Task: estimate the harmonic transition-state theory on r2SCAN+rVV10//rev-vdW-DF2 result for the reaction Al(CH3CH(CH2)CH3)2* + Ni(tmeda)Cl2* → Al(CH3CH(CH2)CH3)2Cl* + Ni(tmeda)Cl* on Al/Ni-terminated NiAl(110) (tmeda: tetramethylethylenediamine) (remark: the same calculation in rev-vdW-DF2 missed its lab check on barriers; the path may rise further; only an estimate, as no saddle converged; further bonds break past the saddle).
Answer: log10 of the forward rate constant in s⁻¹ at 200 °C, per site at unit coverages 8.5, log10 of the forward rate constant in s⁻¹ at 300 °C, per site at unit coverages 9.1, log10 of the forward rate constant in s⁻¹ at 400 °C, per site at unit coverages 9.5 and log10 of the reverse reaction rate per site in s⁻¹ at unit coverages and 300 °C 3.6

Task: estimate the RPBE//rev-vdW-DF2 result for RhCl(PF3)2(ads) → RhCl(PF3)(ads) + PF3(ads) on Zn-covered Rh(111), initial Zn coverage 15.9 atoms nm⁻² (surface cell area 1.57 nm²) (remark: no saddle was found on the path).
Answer: apparent activation energy along the proposed path, relative to the reactant in the gas phase -0.16 eV and peak energy shift ΔE_peak vs. the clean surface (proposed path, gas-referenced energies) 1.24 eV

Q: What does HISS give for interstitial hydrogen in amorphous indium gallium zinc oxide (In:Ga:Zn = 3:2:1) (N = 174 atoms, sample 1) (remark: a learned potential made the glass; the activation energy is too high, to judge by measurements)?
A: The long-range Em from the lowest-energy site in the +1 charge state is 1.41 eV.

Task: estimate the binary-encounter-Bethe (BEB) theory on Hartree-Fock orbitals with an ωB97M-V threshold result for gaseous Zn(EtCp)2 (name: bis(ethylcyclopentadienyl)zinc) (remark: this method missed its lab check).
Answer: maximum total EI cross section 34.7 Å²

Task: estimate the result of a mean-field microkinetic model on rev-vdW-DF2 (worse than guessing on published processes) for Ni(111) substrate under thermal ALD of Ni (Ni(dmap)2 dose, then O3, then H2) (doses: 10 Pa for 2 s then 100 Pa for 10 s then 100 Pa for 10 s, with 5 s purges, dmap: 1-dimethylamino-2-propoxide) (remark: this model missed its lab check; may miss an oxide, with no Hubbard U; the model has no sink for the precursor's carbon, so any that stays limits growth; unlimited, CVD-like growth from an endless supply of gas, with solid C favoured).
Answer: net Ni atom uptake per ALD cycle at 400 °C 41 atoms/nm²

Q: What does HSE give for the Na_i-Hf_Si associate in α-quartz SiO2 [#154] (0 charge state, S = 1/2, symmetry close to C1) (remark: this charge is never the stable one)?
A: The total hafnium spin population is 0.58 electrons, the total sodium spin population is 0.01 electrons, the total oxygen spin population is 0.38 electrons and the total silicon spin population is 0.03 electrons.

Q: What does r²SCAN give for W_Mg in MgZn3Se4 [#215] (alloy with an ordered atomic arrangement)?
A: The nearest-neighbour W–Se distance, charge state +3 is 2.38 Å, the displacement of W from the lattice site in charge state +3 is 0.02 Å, the nearest-neighbour W–Se distance, charge state +2 is 2.44 Å and the displacement of W from the lattice site in charge state +2 is 0.01 Å.

Task: estimate the HSE06 on r2SCAN geometries result for an In atom (bonded to 6 O; 3.51 Å from the defect) at an O vacancy (charge 0; the missing O was bonded to 2 In and 2 Zn; nearest metals Zn at 1.4 Å, In at 1.8 Å, Zn at 1.9 Å, In at 2.5 Å and In at 3.5 Å) in a-InGaZnO (In:Ga:Zn = 2:1:3) (remark: such values missed their lab check, which had only other elements; a learned potential made the glass; the sign means little, as η is near 1).
Answer: ¹¹⁵In C_Q -85 MHz

Task: estimate the r²SCAN result for the Cu_i-Sc_Hf associate in monoclinic HfO2 (spin magnetic moments of 0 and 1 μB in charge states 0 and -1, respectively, metastable in charge state 0) (remark: one charge is never the lowest (negative U); the host also self-traps holes; such energies were too low in their lab check).
Answer: vertical emission energy for recombination of a valence band hole with the defect in charge state -1 3.12 eV

Q: What does r2SCAN+rVV10 on rescaled rev-vdW-DF2 geometries give for B diffusion toward the bulk at the Ru(10-10) surface (1.4 B/nm², most stable site at depth ≤ 2.15 Å → most stable site at 2.15–4.3 Å depth) (remark: not checked against measurements; a host atom moved far off its site)?
A: The overall energy barrier without zero-point correction is 2.62 eV.

Task: estimate the LAK on r2SCAN geometries result for a Ga atom (bonded to 4 O; 3.75 Å from the defect) at an O vacancy (charge +2; the missing O was bonded to 2 Ga and 1 Zn; nearest metals Ga at 2.3 Å, Zn at 2.4 Å, Ga at 2.6 Å, Ga at 3.5 Å and Ga at 3.6 Å) in a-InGaZnO (In:Ga:Zn = 1:4:1) (remark: such values missed their lab check; a learned potential made the glass).
Answer: quadrupole interaction constant C_Q of the ⁷¹Ga nucleus 11.3 MHz

Q: What does ωB97M-V/SMD//B3LYP-D4 give for the third transition state in the aqueous cleavage of the In-O bond of In(OH)2(H2O)-OZn(OH)(H2O)2 (a cluster model of an oxide of In, Ga, Zn or Sn, such as IGZO or ITO) by HF2⁻ (3 further explicit waters, etchant at 1 mol/L, a path on which the metal first binds the new group; at this point: 2 H transfers)?
A: The In-O Wiberg bond order (bond to the leaving group) is 0.24.

Q: What does HSE give for the Ge_Y-Ge_Y associate in bixbyite Y2O3 (charge +1, spin 1/2, on the Y site with 6 O at a mean 2.28 Å and the Y site with 6 O at a mean 2.28 Å, about C1 symmetry, nucleus: Ge with 3 O at 1.82 to 1.89 Å, part of the defect and with the most spin) (remark: this charge is never the stable one)?
A: The spin density integrated over the atom's Voronoi cell is 0.498 electrons, the s-projected spin magnetization within the atom's PAW sphere is 0.224 electrons, the spin-up minus spin-down p occupation in the atom's PAW sphere is 0.141 electrons and the atomic d spin population ρd (PAW sphere) is 0.005 electrons.

Q: What does r2SCAN ΔSCF on r2SCAN+rVV10 geometries give for a C atom (in C7H9Mn; bonded to 3 C and Mn) of the adsorbed product of the step Si-H* + Mn(EtCp)2 → Si-Mn(EtCp)* + EtCpH on Si(100)-(2×1):H with H–Si–Si–H dimers (surface concentration Γ = 0.85 nm⁻²) (remark: its lab check passed, but had no case like this; the product may have lower forms)?
A: The binding energy Eb of the carbon 1s level with respect to the vacuum level of the surface without adsorbates (calibrated to one measured line) is 289.58 eV.

Task: estimate the r2SCAN ΔSCF result for the S_N-Mg_B associate in BN [#216] (charge 0, atom: Mg with 6 N at 1.79 to 2.44 Å, 1 S at 2.16 Å and 3 B at 2.16 Å, part of the defect) (remark: such values missed their lab check, which had only other elements; the frozen core may make Mg's shifts 10 to 20% too large).
Answer: Mg 2p core-level binding energy shift relative to substitutional Mg on the B site in charge state -1 1.26 eV, initial-state component of the Mg 2p XPS chemical shift, referenced to magnesium substituting for boron in the -1 charge state 1.35 eV and final-state contribution to the Mg 2p core-level shift relative to Mg on the B site in charge state -1 -0.09 eV

Q: What does HSE06 on r2SCAN geometries give for substitutional Ti on the Si site at the Si core of a Lomer dislocation in SiC [#216] (Burgers vector 1/2⟨110⟩, line along ⟨110⟩, glide plane (001), core structure: 5/7 ring, one defect per 12.3 Å of line) (remark: the same calculation in r2SCAN missed its lab check in Si; the crystal between the cell's cores is strongly sheared)?
A: The binding energy to the dislocation in charge state 0 (positive = attractive) is 1.27 eV.

Task: estimate the LAK on r2SCAN geometries result for a Ga atom (neighbours O at 1.88, 1.95 and 1.98 Å; nearest metal Ga at 3.16 Å; 1.7 Å from the defect) with the most spin in its sphere at an O vacancy holding one H (charge 0; as H on metal; the missing O was bonded to 3 Ga; nearest metals Ga at 1.7 Å, Ga at 2.5 Å, Ga at 2.7 Å, Ga at 3.2 Å and Ga at 3.7 Å) in Ga2O3 (amorphous) (remark: a learned potential made the glass; this form is never the stable one in HSE06).
Answer: s-projected atomic spin population (PAW sphere) 0.246 electrons, on-site p spin magnetisation within the PAW radius 0.121 electrons and nd↑ − nd↓ in the atom's PAW sphere -0.002 electrons

Task: estimate the harmonic transition-state theory on rev-vdW-DF2 result for SiBrCl2* → SiBrCl* + Cl* on the Mo/Si-terminated (110) surface of tetragonal MoSi2 (remark: this method missed its lab check on barriers).
Answer: decadic logarithm of the forward rate coefficient in s⁻¹ at 200 °C 11.4, decadic logarithm of the forward rate coefficient in s⁻¹ at 300 °C 11.6, decadic logarithm of the forward rate coefficient in s⁻¹ at 400 °C 11.8 and log10 of the reverse reaction rate per site in s⁻¹ at unit coverages and 300 °C 10.5

Task: estimate the HSE06 ΔSCF on r2SCAN+rVV10 geometries result for an F atom (in F5Mo; bonded to Mo; F-Mo 1.83 Å) of reacted MoF6 (split into F5MoO (with O from the slab, on Zn) and F (on Zn)) on bare (10-10) facet of hexagonal wurtzite ZnO (surface concentration Γ = 0.75 nm⁻²) (remark: not checked against measurements; other products may be lower; less sure, as electrons probably drifted into a level that the hole pulls down).
Answer: F 1s BE shift (reference: F attached to Mo in MoF6 vapor) -2.15 eV

Q: What does PBE0-D3(BJ) give for the gas-phase reaction As(iPr)3 → AsH(iPr)2 + propene (remark: not checked against measurements)?
A: The ΔH^‡(298 K), single step is 250.9 kJ mol⁻¹ and the one-step entropy change on activation at 298 K and 1 bar is 12 J/(mol K).

Q: What does r²SCAN give for solute Au atoms in IrSi [#62] (chemical potentials bounded by the elemental phases or spontaneous vacancy formation, competing compounds not considered) (remark: this method missed its lab check)?
A: The Ir-rich equilibrium activation enthalpy of diffusion via V_Si, with its most stable site as the zero of energy is 3.36 eV and the equilibrium Ea for Si-vacancy-assisted diffusion from the ground-state site, Si-rich is 7.75 eV.

Task: estimate the ωB97X-D3(BJ) result for the reactant-side complex (gas-phase protolysis, Hf(OH)3F + H2O → Hf(OH)4 + HF) (in the singlet electronic state).
Answer: length of the Hf–F bond that is cleaved in the reaction 1.93 Å, Mayer bond order of the Hf–F bond broken in the reaction 0.94, length of the H–O bond that is cleaved in the reaction 0.97 Å, Mayer bond order of the H–O bond broken in the reaction 0.95, distance between the Hf and O atoms that become bonded in the reaction 2.37 Å and Mayer bond order of the Hf–O bond formed in the reaction 0.32

Q: What does optB88-vdW//rev-vdW-DF2 give for the cleavage of adsorbed SiClI2 into adsorbed SiI2 and one Cl adatom on the Si-terminated (021) face of TiSi2 in the C49 structure (lattice constants ordered a < c < b) (remark: the same calculation in rev-vdW-DF2 missed its lab check; the surface itself rearranges; an adsorbate has partly split)?
A: The transition-state energy relative to the adsorbed reactant is 0.51 eV.

Q: What does HSE06 + one-dimensional multiphonon theory give for the V_In-Ga_Zn associate in InGaZnO4 [#10] (cation-ordered structure, In site coordinated by 6 O, average distance 2.19 Å, total magnetic moment 1 μB for q = -1 and 0 μB for q = -2) (remark: from an extrapolated curve; near or past the s-wave limit, so it only shows fast capture; such values missed their lab check badly, and real capture can be far faster)?
A: The hole-capture cross section of the -2 charge state at 300 K, direct multiphonon process is 1.6e-13 cm², the hole-capture cross section of the -2 charge state at 150 K, direct multiphonon process is 3.1e-13 cm², the hole-capture cross section of the -2 charge state at 450 K, direct multiphonon process is 1.1e-13 cm², the direct multiphonon rate coefficient for hole capture at T = 300 K into the defect with initial charge q = -2 is 1.3e-06 cm³/s and the Ea of the hole-capture cross-section σp(T) around 300 K (initial charge state q = -2) is -0.02 eV.